Computed values

1. gallium zinc oxide (amorphous, 1 Ga per 2 Zn), O atom (bonded to 4 Zn; 3.28 Å from the defect) at an O vacancy holding one H (charge -1; as H on metal; the missing O was bonded to 1 Ga and 2 Zn; nearest metals Zn at 1.5 Å, Ga at 1.6 Å, Zn at 1.9 Å, Ga at 3.2 Å and Zn at 3.2 Å): r2SCAN (remark: such values missed their lab check; a learned potential made the glass; metals trap two of the electrons, and in HSE06 such forms are almost never as stable as charge +1) ¹⁷O quadrupole coupling constant (C_Q) 0.99 MHz, electric field gradient asymmetry parameter 0.06
2. RuTi (Pm-3m, no. 221), Sc_Ti defect: PBEsol on r²SCAN geometries (remark: not checked against measurements) Sc impurity formation energy, referenced to bulk Sc and bulk Ti 0.28 eV
3. 4H-SiC(0001) with a full monolayer of hydrogen atop the surface silicon atoms, Cl atom (in ClF, which has no bond to the surface; bonded to F) of reacted ClF3 (split into ClF (with no bond to the surface) and 2 × F (on Si)), surface coverage 1.02 nm⁻²: PBEsol ΔSCF on r²SCAN+rVV10 geometries (remark: other products may be lower; less sure, as electrons probably drifted into a level that the hole pulls down; a charge-transfer final state, so the main line may lie higher) EB(Cl 2p3/2) (adsorbate-free surface E_vac = 0, calibrated to one experimental line) 204.82 eV
4. β-Si3N4(0001) with surface densities of 6.0 nm⁻² for NH2 and 6.0 nm⁻² for NH, band of the Si-N stretch of NH2 bonded to Si (3 modes per cell) at the reacting site before the step N-H* + RuCp2 → N-Ru(C5H5)* + CpH, cell covering 1.5 square nanometres: r²SCAN+rVV10 (remark: such values missed their lab check in r2SCAN+rVV10) ν̃_harm of the band's lowest-wavenumber component 833 cm-1, harmonic frequency ω of the band's highest-frequency mode 846 cm-1, harmonic wavenumber for polarization perpendicular to the surface 846 cm-1, band position (harmonic, electric vector parallel to the surface) 833 cm-1
5. diffusion of the O self-interstitial along the Σ13 (510)[001] symmetric tilt grain boundary in rock-salt MgO, charge 0: DD-PBE0 (remark: the same calculation in r2SCAN missed its lab check; not relaxed in its magnetic state) segregation energy of the defect from the MgO lattice interior (negative = trapped at the boundary) -2.18 eV
6. Al3Ni2 (P-3m1, no. 164), P bound to the Ni vacancy: RPBE on rescaled r²SCAN geometries (remark: not checked against measurements) common logarithm of the vacancy content per matrix atom that puts half of the P in P–vacancy complexes at 100 °C -13.0, common logarithm of the vacancy content per matrix atom that puts half of the P in P–vacancy complexes at 400 °C -7.4, common logarithm of the vacancy content per matrix atom that puts half of the P in P–vacancy complexes at 800 °C -4.7
7. α-cristobalite SiO2(101) with 4.9 single silanols per nm², band of the Mo-O stretch of O bonded to Mo (mixed with the Si-O stretch of O bonded to Mo and Si; the lower in wavenumber of 2 such; one mode per cell) at the reacting site after the step O-MoOCl3* + H → O-MoOCl2* + HCl (earlier: MoOCl4 binds at O-H and loses Cl as HCl), 1.6 nm² cell: rev-vdW-DF2 (remark: the product may have lower forms) average interatomic distance in the bonds that stretch 1.672 Å
8. TiTaN2 (I41/amd), Pt on Ta's site, an ordered alloy: PBEsol on r²SCAN geometries (remark: not checked against measurements) Pt impurity formation energy, referenced to bulk Pt and bulk Ta 5.08 eV
9. Ge(OH)3–SiH3 + H2O (aqueous Ge–Si cleavage assisted by H3PO4, SiGe cluster model), 1 M etchant, +3 explicit H2O, direct reaction, no adduct formed: ωB97M-V/C-PCM//B3LYP-D4 (remark: this method missed its lab check) relative Gibbs energy of the pre-reactive complex (25 °C, separated reactants as zero) 13.2 kJ mol⁻¹, free energy of activation for Ge–O bond formation with Ge–Si bond cleavage and 3 hydrogen transfers at 25 °C, measured from the isolated reactants 191.5 kJ mol⁻¹, Gibbs free energy of the product complex relative to the separated reactants at 25 °C -4.5 kJ mol⁻¹
10. Mo3Si (Pm-3n), In on Mo's site, rich limits set by the pure elements or spontaneous vacancies, ignoring other compounds: r2SCAN (remark: not checked against measurements) dissolution energy of In from bulk In (Mo-rich) 3.27 eV, dissolution energy of In from bulk In (Si-rich) 2.83 eV
11. the aqueous reaction H2O2 + SiH2(OH)2 → H2O + SiH(OH)3, undissociated molecules at 1 mol/L in pure water, no explicit solvent: LC-ωPBE-D3(BJ)/SMD//B3LYP-D4 (remark: checked against only a few measurements) reaction Gibbs energy ΔrG at 25 °C -449.0 kJ mol⁻¹
12. 3-atom zinc cluster on the bare (110) surface of rutile TiO2, not reacted with the substrate: PBEsol (remark: the same calculation in r2SCAN+rVV10 missed its lab check; depends on the slab's thickness; the flat form isn't level) ΔE(upright or heaped − flat-lying) 1.41 eV
13. Si0.5Ge0.5(100)-(2×1), with one Cl on each dimer atom, etch step (*Ge)(*Si)(*SiCl)GeCl + Cl(g) → (*Ge)(*SiCl)GeCl2 + *Si• (Cl• breaking the Ge-Si back bond, from the Ge side), at a site where one Ge atom starts bonded to Cl at 2.16, Si at 2.41, Si at 2.47, Ge at 2.44 Å, 1.22 nm² cell: HSE06-D3(BJ)//r²SCAN+rVV10 with a ωB97M-V cluster correction (remark: not checked against measurements; one random arrangement of the alloy; without the halogen atom's spin-orbit coupling) pre-reaction adsorption energy, negative for a bound state -0.20 eV
14. the reaction W(CH3)6* → W(CH2)(CH3)5* + H* on Si-terminated tetragonal WSi2(112) precovered with 7.2 H per nm², 1.24 nm² cell: harmonic transition-state theory on optB88-vdW//rev-vdW-DF2 (remark: the same calculation in rev-vdW-DF2 missed its lab check on clean surfaces' barriers; any barrier to entering the layer is left out; only an estimate, as no saddle converged; may be too fast, as any rise to the separated fragments isn't counted) log10 of the reactive uptake coefficient at 300 °C, excluding site blocking by the layer -5.6
15. amorphous Ga-Zn oxide (Ga:Zn = 2:1), O atom (bonded to 3 Ga and 1 Zn at 1.89 to 2.41 Å), defect-free, quenched sample 7: HSE06 on r²SCAN geometries (remark: such values missed their lab check; a learned potential made the glass) ¹⁷O quadrupole coupling constant (C_Q) 3.57 MHz
16. cleavage of the Si–O bond in the oxynitride cluster model Si(NH2)3–OSiH3 of silicon oxynitride by F⁻ and NH4⁺ in water, extra explicit H2O: 3, etchant: 1 mol/L, preassociated, mechanism: associative: B3LYP-D4/C-PCM (remark: this method missed its lab check; probably overstates the barrier, as another protonated group would leave first) ΔG at 25 °C from the lower to the upper of the two points defining the ωB97M-V barrier 50.9 kJ mol⁻¹
17. Al2O3 on the As-terminated (001) face of In0.5Ga0.5As, interstitial H (charge +1; 0.3 Å into the amorphous Al2O3 from the interface; nearest its centre are H at 0.0 Å, O at 1.0 Å and H at 2.2 Å) in a stack: PBEsol on HSE06 geometries (remark: atoms' shifts narrowly missed their lab check; one small model of the interface; the alloy is an ordered stand-in; includes a wider rearrangement of the stack) defect-induced O 1s XPS binding energy shift in the initial-state approximation for the one atom of the higher-valued of 2 types located 3.3 Å from the center of the defect 0.39 eV, initial-state Al 2p BE with the defect minus that without it, for one atom 3.4 Å from the defect center -0.19 eV, defect-induced ΔEB(O 1s) (initial state, one atom 3.4 Å from the defect center, lower of 2 distinct values there) 0.37 eV, defect-induced O 1s XPS binding energy shift in the initial-state approximation for the one atom of the higher-valued of 2 types located 3.4 Å from the center of the defect 0.72 eV, defect-induced ΔEB(O 1s) (initial state, one atom 3.5 Å from the defect center, lower of 2 distinct values there) 0.17 eV, defect-induced O 1s XPS binding energy shift in the initial-state approximation for the one atom of the higher-valued of 2 types located 3.5 Å from the center of the defect 0.51 eV
18. reaction SiH3CH3* → CH3* + SiH3* on Si-terminated CoSi2(111) precovered with 3.4 acac per nm², 1.49 nm² cell, acac: acetylacetonate: optB88-vdW//rev-vdW-DF2 (remark: the same calculation in rev-vdW-DF2 missed its lab check on clean surfaces' barriers; the surface itself rearranges; the layer has a lower arrangement that the search missed; the layer rearranges into a higher form than its reference, and a lower one may exist; the barrier may be too low, as DFT didn't follow the whole path; the reactant is unbound in this method, so this means little) barrier height from the adsorbed reactant to the transition state 1.69 eV
19. reaction Ni(cyclo[CCHCHCHCH])* → Ni* + cyclo[CCHCHCHCH]* on Ni/Si-terminated NiSi(010) (axes b < a < c): harmonic transition-state theory on r²SCAN+rVV10//rev-vdW-DF2 (remark: the same calculation in rev-vdW-DF2 missed its lab check on barriers; the saddle has no imaginary mode on a rigid slab) decadic logarithm of the forward rate coefficient in s⁻¹ at 200 °C 7.7, decadic logarithm of the forward rate coefficient in s⁻¹ at 300 °C 8.6, decadic logarithm of the forward rate coefficient in s⁻¹ at 400 °C 9.2, log10(k_rev/s⁻¹) at 300 °C, per site at unit coverages 6.9
20. a-In–Ga–Zn–O with cation ratio In:Ga:Zn = 1:4:1, Ga atom (neighbours O at 1.83, 1.85 and 1.86 Å; H at 1.71 Å; nearest metal In at 3.04 Å; 1.71 Å from the defect) at an O vacancy holding one H (charge +1; as H on metal; the missing O was bonded to 2 Ga and 1 Zn; nearest metals Ga at 1.9 Å, Ga at 1.9 Å, Zn at 2.3 Å, Zn at 3.6 Å and Zn at 3.7 Å): r²SCAN ΔSCF (remark: not checked against measurements; a learned potential made the glass; without the cell's charged background, about 0.2 eV higher per unit of positive charge) Ga 2p XPS binding energy shift vs. the mean over Ga atoms in the defect-free film 0.56 eV
21. a-In–Ga–Zn–O with cation ratio In:Ga:Zn = 1:1:4, 11 O atoms (those within 4 Å of the defect) at an O vacancy (charge 0; the missing O was bonded to 2 Ga and 2 Zn; nearest metals Ga at 1.5 Å, Ga at 1.6 Å, Zn at 2.5 Å, Zn at 2.8 Å and Zn at 3.3 Å): r2SCAN (remark: not checked against measurements; a learned potential made the glass; includes a lasting rearrangement of the glass) mean initial-state chemical shift in O 1s binding energy with respect to the same sites in the defect-free host -0.09 eV
22. acetylacetone (enol) adsorbed on bare Ge(111), with adatoms and rest atoms (2×2), coverage 0.60 per nm², intact: r²SCAN+rVV10 (remark: this method missed its lab check) adsorption energy, defined as E(adsorbate/surface) − E(surface) − E(free adsorbate) -0.70 eV
23. MoC (P-6m2), Re migration by the vacancy mechanism, on Mo's site, paired with a vacancy of Mo, rich limits set by the pure elements or spontaneous vacancies, ignoring other compounds: optB86b-vdW on r²SCAN geometries (remark: the same calculation in r2SCAN missed its lab check; a structure wasn't relaxed in its final electronic state; diffusion in real samples may be far faster) diffusion activation energy at the equilibrium vacancy concentration under Mo-rich conditions 9.35 eV, diffusion activation energy at the equilibrium vacancy concentration under C-rich conditions 8.90 eV
24. gallium zinc oxide (amorphous, 1 Ga per 1 Zn), O atom (neighbours Ga at 1.81 Å (which has 4 O), Zn at 1.91 Å (4 O), Zn at 1.91 Å (4 O)), no defects, quench #6, broadening = 1 eV, energy calibrated to expt. ZnO peak: r²SCAN with a full core hole (remark: such values missed their lab check; a learned potential made the glass) E_onset (O K-edge, σ = 0.25 Mb) 532.14 eV, O K-edge XAS centroid (528–548 eV) 538.78 eV, energy position of peak 1 of 4 in the O K-edge X-ray absorption near-edge structure 533.8 eV, O K-edge XAS peak position (peak 2 of 4) 536.9 eV, photon energy at the 3rd of 4 O K-edge absorption maxima 538.7 eV, location of the 4th of 4 maxima in the O K-edge absorption cross-section 544.9 eV